Pt4Se4Te6Ti (P3m1), (0001)-plane biaxial strain: +2.4%, cell clamped out of plane / GGA-PBEsol (remark: doubtful) / density of states within about 0.4 eV of the Fermi energy: 0.393 states/eV per atom